Computed values

HSE06@PBE predicts that PdBeF<sub>6</sub> [R-3] ((0001)-plane biaxial strain: -3.6%, cell clamped out of plane) has a computed E<sub>g</sub> (direct) of 3.808 eV.
DFT-LDA predicts that In2O3 [Pbcn] has a computed E<sub>g</sub> (direct) of 0.885 eV. Experiment gives In2O3 (Ia-3) a band gap of 2.7 eV.
DFT (PBE) predicts that Hf<sub>3</sub>N<sub>2</sub>O<sub>3</sub> [Cmcm] (-2.25% strain along [100], no Poisson relaxation) has a computed E<sub>g</sub> (direct) of 3.536 eV.
GLLB-SC predicts that Ga5AlP6 [C222] has a computed E<sub>g</sub> (direct) of 2.659 eV.
HSE06@PBE gives trigonal GST-147 (remark: doubtful: the step to a band edge, which was taken from another method's bands, may not hold here) a computed E<sub>g</sub> (direct) of 0.257 eV.
DFT (PBE) gives GeSi7 [Pmm2] (at 3 GPa) a computed E<sub>g</sub> (direct) of 0.595 eV.
DFT (PBEsol) predicts that SbFeO<sub>3</sub> [R3c] (+1% isotropic strain within the (0001) plane) (remark: doubtful) has a computed E<sub>g</sub> (direct) of 0.987 eV.
HSE06 hybrid DFT predicts that quartz-type germanium dioxide has a computed E<sub>g</sub> (direct) of 5.160 eV. In the lab, GeO2 (P3121) shows a band gap of 6.6 eV (hexagonal, quartz type).
GW (G0W0@PBE) predicts that OsCa<sub>2</sub>H<sub>6</sub> [Fm-3m] has a computed E<sub>g</sub> (direct) of 4.249 eV.
GLLB-SC gives ScBiAl2O6 [I-42m] (at 2.5 GPa) a computed E<sub>g</sub> (direct) of 4.966 eV.
HSEsol gives rhombohedral perovskite AlBiO<sub>3</sub> a computed E<sub>g</sub> (direct) of 4.016 eV.
GW (G0W0@PBE) predicts that GaIn<sub>2</sub>P<sub>3</sub> [I-4m2] has a computed E<sub>g</sub> (direct) of 1.502 eV.